Simulation summary

Q: What does MS-PBEl give for MoRu3 (space group Pmm2) (remark: doubtful: it includes the strain energy of another functional's geometry)?
A: The formation energy from the elements is 0.0 eV/atom.

Q: What does DFT (r2SCAN) give for Au6TaNbS8 (space group P-4m2)?
A: The formation energy from the elements is -0.4 eV/atom.

Q: What does optB88-vdW give for rhombohedral ZnHg2MgS4 (space group R3m)?
A: The formation energy from the elements is -0.7 eV/atom.

Task: estimate the SCAN result for monoclinic ordered In0.5Ga0.5At3 (space group C2) (remark: doubtful: it includes the strain energy of another functional's geometry).
Answer: formation energy from the elements -0.6 eV/atom

Q: What does DFT (r2SCAN) give for LaCo2Ga5 (space group Immm)?
A: The formation energy from the elements is -0.4 eV/atom.

Q: What does MACE-MPA-0 (machine-learned potential) give for cubic PdMoNbTa (space group F-43m)?
A: The formation energy from the elements is -0.1 eV/atom.

Q: What does PBEsol+SOC give for rhombohedral RhAlH6 (space group R-3m) (remark: doubtful: it includes the strain energy of another functional's geometry)?
A: The formation energy from the elements is 0.2 eV/atom.

Task: estimate the SCAN+rVV10 result for monoclinic Cd3ZnMg2Se4Te2 (space group Cm) (remark: doubtful: it includes the strain energy of another functional's geometry).
Answer: formation energy from the elements -0.8 eV/atom

Task: estimate the GAM result for trigonal Ga2Pd2MgCa (space group P-3m1) (remark: doubtful: it relaxed to a cell whose proportions differ from the given one's by over 8%).
Answer: formation energy from the elements -0.5 eV/atom

Task: estimate the LAK result for rhombohedral Al2In3SbAs4 (space group R3m) (remark: doubtful: it includes the strain energy of another functional's geometry).
Answer: formation energy from the elements -0.4 eV/atom

Task: estimate the DFT (LDA) result for Al3B2P5 (space group Imm2).
Answer: formation energy from the elements -0.4 eV/atom

Task: estimate the DFT (r2SCAN) result for orthorhombic VTi3CN (space group Imm2).
Answer: formation energy from the elements -1.0 eV/atom

Task: estimate the AM05 result for trigonal FeNaO6Cl (space group P312).
Answer: formation energy from the elements -0.5 eV/atom

Task: estimate the DFT (PBEsol) result for orthorhombic Al3AgPtRu (space group Amm2).
Answer: formation energy from the elements -0.4 eV/atom

Q: What does DFT (LDA) give for trigonal In3NiPd (space group P3m1)?
A: The formation energy from the elements is -0.4 eV/atom.

Q: What does DFT (r2SCAN) give for orthorhombic In2CuLaSi (space group Imm2)?
A: The formation energy from the elements is -0.3 eV/atom.

Q: What does rVV10 give for monoclinic Al4S4TeSe (space group Cm)?
A: The formation energy from the elements is -1.0 eV/atom.

Q: What does revTPSS give for trigonal Zn2KRbSb2 (space group P-3m1)?
A: The formation energy from the elements is -0.3 eV/atom.

Task: estimate the optB88-vdW result for Sc2VC2 (space group C2/c) (remark: doubtful: it includes the strain energy of another functional's geometry).
Answer: formation energy from the elements -0.7 eV/atom

Task: estimate the MS0 result for trigonal CdLiCsF6 (space group P312).
Answer: formation energy from the elements -1.9 eV/atom

Q: What does hybrid DFT (HSE06) give for orthorhombic ZnHgCd2Se2S2 (space group Pmm2)?
A: The formation energy from the elements is -0.7 eV/atom.

Task: estimate the DFT (PBEsol) result for tetragonal AgCuAu6Sc4 (space group I4mm).
Answer: formation energy from the elements -0.7 eV/atom

Task: estimate the hybrid DFT (HSE06) result for tetragonal HfTi2Sb (space group P4/mmm) (remark: doubtful: it includes the strain energy of another functional's geometry).
Answer: formation energy from the elements -0.4 eV/atom

Task: estimate the PBEsol+D3(BJ) result for tetragonal GaAgAu5 (space group P4/mmm) (remark: doubtful: it includes the strain energy of another functional's geometry).
Answer: formation energy from the elements 0.0 eV/atom